double perovskite Ba2CdO6W by r2SCAN -> calculated band gap 3.52 eV